According to rev-vdW-DF2, GeBiSbTe4 (space group R3m, no. 160) (+1.6% uniaxial strain along [1-100], other dimensions held) has a strain energy Es of 1.623 meV/atom and a σ_uniaxial (tensile > 0) of 1.189 GPa.

According to PET-OMat-S (machine-learned potential), MnFe2Pd2Ni7 (space group P4mm, no. 99) (+2% biaxial strain in the (001) plane, other dimensions held) has a strain energy Es of 10.82 meV/atom and a mean in-plane stress σ∥ (positive = tensile) of 6.946 GPa.

According to MACE-MPA-0 (machine-learned potential), Ti2NbVN4 (space group R3m, no. 160) (-1.5% biaxial strain in the (10-10) plane) has a strain energy Es of 5.414 meV/atom and a mean in-plane stress σ∥ (positive = tensile) of -6.052 GPa.

At the MACE-MPA-0 (machine-learned potential) level, an ultrathin sheet of ZrSe2 (-1.2% uniaxial strain along a shortest lattice vector) shows a strain energy Es of 1.180 meV/atom and a 2D uniaxial stress σ (positive in tension) of -0.750 N/m.